Calculated properties

Task: estimate the GGA-PBEsol result for KNaNpCl₆ in Cm, #8.
Answer: magnetic moment per atom 0.33 μ_B/atom

Q: What does HSE give for AuCd2InSe4 in I-42m?
A: The volume per atom is 28.3 Å³ per atom.

Task: estimate the GFN1-xTB (tight binding) result for SnSi7C3Ge5 in R3m (+2.25% shear strain between [1-100] and [11-20]).
Answer: mean density of states in a window of roughly ±0.4 eV centred on EF 0.112 states/eV per atom

Task: estimate the PBEsol+DMFT result for NiAg₂In₃ in P3m1, #156.
Answer: largest long-lived d-shell local moment in the paramagnetic state 0.159 Bohr magnetons, largest unscreened (instantaneous) d-shell local moment 0.969 Bohr magnetons and m*/m_band 1.319

Task: estimate the HSE result for Pd₄Cu₃Sn₂ in C2/m, #12.
Answer: mean density of states in a window of roughly ±0.2 eV centred on EF 0.214 states/eV per atom

Q: What does OFR2 give for LuFeNSe in P4/mmm, #123 (remark: not the ground state)?
A: The enthalpy of formation is -0.68 eV per atom.

Q: What does r²SCAN give for Pd₂NiSn in P4/mmm, #123?
A: The stiffness matrix element C33 is 250.3 GPa, the stiffness matrix element C44 is 78.46 GPa, the Poisson's ratio νH in the Hill approximation is 0.325, the longitudinal sound velocity vl (polycrystalline) is 4.950 km/s, the vt (polycrystal) is 2.523 km/s and the Debye temperature (elastic) is 341.3 K.

Task: estimate the HSE result for Pb₅HgSSe₅ in R3, #146.
Answer: volume per atom 34.5 Å³ per atom

Q: What does HSE06+D3 give for silicon chloride trifluoride (SiClF₃) in Cmc2₁, #36 (under an applied pressure of 3 GPa)?
A: The calculated direct band gap is 8.174 eV.

Task: estimate the r²SCAN result for Ti₃Cu₅ in Cmmm, #65 (same cell size and shape as Ti₃Co₅).
Answer: mean density of states in a window of roughly ±0.2 eV centred on EF 0.874 states/eV per atom

Q: What does SevenNet-0 (machine-learned potential) give for MgTi₃Ru₄ in R3̄m, #166?
A: The lowest optical phonon frequency at Γ (imaginary shown as negative) is 85.57 cm-1.

Task: estimate the r²SCAN result for Zr2CrMnCo2 in Cmcm (+3% biaxial strain in the (100) plane, other dimensions held) (remark: doubtful: it relaxed to a cell whose proportions differ from the given one's by over 8%).
Answer: mean density of states in a window of roughly ±0.4 eV centred on EF 0.729 states/eV per atom, spin polarization around the Fermi energy -2.19 %, largest local spin magnetic moment μ_spin 3.289 Bohr magnetons, ΔE vs. the undeformed cell 23.32 meV per atom and mean in-plane stress σ∥ (positive = tensile) 7.800 GPa

Task: estimate the TASK result for TiPt₂S₂Se₄ in Cm, #8 (same cell size and shape as ZrPt₂S₂Se₄).
Answer: calculated band gap 0.95 eV

Task: estimate the HSE result for La₁₂PdAuIn₄ in P6̄2m, #189 (ε_biax = -0.75% in the (0001) plane).
Answer: volume per atom 32.2 Å³ per atom

Q: What does EAM (force field) give for PtCo2Pd in P3m1?
A: The lowest optical phonon frequency at Γ (imaginary shown as negative) is 67.54 cm-1.

Task: estimate the r²SCAN result for RuNi5Cu2 in P-6m2.
Answer: magnetic moment per atom 0.56 μ_B/atom

Q: What does sX-LDA give for Na₂InGaSe₄ in Amm2, #38?
A: The CBM effective mass is 0.18 m₀.

Task: estimate the GGA-PBEsol result for cadmium iron oxide (CdFe₂O₄) in Imma, #74.
Answer: Debye temperature (elastic) 441.2 K

Q: What does r2SCAN+D3(BJ) give for HfZrTaSe6 in R3?
A: The volume per atom is 24.0 Å³ per atom.

Q: What does evGW@r2SCAN give for Al2SiO5 in Pnnm (at 16 GPa)?
A: The strong-absorption edge at α = 10 × 10⁴ cm⁻¹ is 10.61 eV, the spectral reflectance at 589 nm is 4.500 %, the 589 nm refractive index is 1.538, the k at 589 nm is 0.000, the 193 nm refractive index is 1.606 and the k at 193 nm is 0.000.
Experiment gives Al2SiO5 (andalusite, Pnnm) at ambient pressure a refractive index of 1.64 (at 589 nm, single value).

Q: What does HSE03 give for Ti₂Co in I4/mmm, #139 (under uniaxial strain of +1.2% in the [110] direction)?
A: The mean density of states in a window of roughly ±0.2 eV centred on EF is 0.618 states/eV per atom, the spin polarization around the Fermi energy is 13.54 %, the largest local spin magnetic moment μ_spin is 1.670 Bohr magnetons, the ΔE vs. the undeformed cell is 1.351 meV per atom and the σ_uniaxial (tensile > 0) is 2.383 GPa.

Task: estimate the HSE result for Hf2TiTaO8 in C2/m.
Answer: calculated band gap 2.28 eV

Q: What does WC give for Pb₅Se₅Te in C2/m, #12?
A: The mean density of states in a window of roughly ±0.4 eV centred on EF is 0.643 states/eV per atom.

Q: What does PET-OMAD-S (machine-learned potential) give for Y₇Ir₂Te₂ in Imm2, #44 ((010) plane strained biaxially by +1.5%, remaining dimensions unchanged)?
A: The ΔE vs. the undeformed cell is 5.454 meV per atom and the mean in-plane stress σ∥ (positive = tensile) is 2.161 GPa.

Task: estimate the MACE-MPA-0 (machine-learned potential) result for Ti₃IrPt₂Si₃ in P3m1, #156 (remark: without LO-TO splitting).
Answer: highest-frequency Γ mode without LO–TO splitting 288 cm-1

Task: estimate the r2SCAN+D3(BJ) result for hafnium triselenide (HfSe₃) in P2₁/m, #11 (+1.5% axial strain along [010] at fixed cross-section).
Answer: calculated direct band gap 0.979 eV

Task: estimate the r2SCAN+SOC result for LuScNb₂Si₂ in Ima2, #46 (remark: doubtful: it includes the strain energy of another functional's geometry).
Answer: total-energy difference E − E(ordered P4mm) -3.091 meV per atom

Task: estimate the AK13 result for C₁₈H₈N₄O₂ in C2/m, #12 (under uniaxial strain of +2% in the [100] direction) (remark: doubtful).
Answer: hole eff. mass (directional harmonic avg.) 3.297 m₀

Q: What does optB88-vdW give for Pt3AgCd2 in P4/mmm (remark: doubtful: it includes the strain energy of another functional's geometry)?
A: The enthalpy of formation is -0.23 eV per atom.

Q: What does r²SCAN give for GaSc₂N₃ in Amm2, #38?
A: The cell parameter a is 4.500 Å, the lattice parameter b is 3.587 Å, the unit-cell edge length c is 18.86 Å, the density is 4.399 g/cm^3 and the mean nearest-neighbour distance is 2.060 Å.

Q: What does TM give for RuCo₆Ag₃ in P3m1, #156 (under uniaxial strain of +3.6% in the [11̄00] direction)?
A: The magnetic moment per atom is 0.97 μ_B/atom.

Q: What does SCAN give for TiAgCuAl in F4̄3m, #216 (same cell size and shape as ScAgCuAl)?
A: The mean density of states in a window of roughly ±0.2 eV centred on EF is 0.475 states/eV per atom and the mean magnitude of the group velocity on the Fermi surface is 4.616 10⁵ m/s.